silver vanadium fluoride Ag3V2F14 (space group R-3, No. 148) by r2SCAN+U → density 3.70 g/cm³, energy above competing phases 26 meV/atom, states at Fermi level 0.29 per eV per atom
magnesium zinc phosphide MgZn2P2 (space group R3m, No. 160) by r2SCAN → computed band gap 1.22 eV
Na3VO4·3H2O (space group R3, No. 146) by r2SCAN → density 2.49 g/cm³, energy above competing phases -20 meV/atom, cohesive energy 4.13 eV/atom
magnesium manganese nitride Mg2MnN2 (space group I4/mmm, No. 139) by r2SCAN+rVV10 → volume 16.2 Å³ per atom
lithium chromium vanadium oxide LiCrVO3 (space group C2/m, No. 12) by r2SCAN+U → density 4.81 g/cm³
sodium titanium oxide Na5Ti3O8 (space group F222, No. 22) by r2SCAN (remark: the magnetic order is undecided) → net moment 0.06 μB per atom
iron chloride FeCl2 (space group P42/nmc, No. 137) by r2SCAN+U+rVV10 → energy of formation -1.13 eV per atom [expt.: FeCl2 (R-3m): formation enthalpy = -341.79 kJ/mol (298.15 K)]
copper manganese fluoride Cu4Mn5F18 (space group C2, No. 5) by r2SCAN → volume 12.2 Å³ per atom
magnesium zinc beryllium telluride MgZn2BeTe4 (space group Pm, No. 6) by HSEsol → computed least direct gap 2.53 eV, density 5.08 g/cm³, energy above competing phases 47 meV/atom
thallium copper rhodium bromide Tl2CuRhBr6 (space group R-3, No. 148) by HSE06 → computed band gap 1.24 eV
Co3 H3 O12 Te2 (space group P1, No. 1) by r2SCAN+rVV10 (remark: the magnetic order is undecided) → net moment 0.20 μB per atom
NiReO3 (space group P-31c) by r2SCAN+U → volume 10.0 Å³ per atom